When the CsNiCl3-type CsCdBr3(10-10) surface (t_film = 13.7 Å) is calculated with revPBE (remark: doubtful: it includes the strain energy of another functional's geometry), the E_surf is 0.06 J m⁻².
We ran vdW-DF-C09 on the ε-Ag3Sn(100) surface (space group Pmmn) (t_film = 9.5 Å) (remark: doubtful: it includes the strain energy of another functional's geometry) and found that its E_surf is 1.03 J m⁻².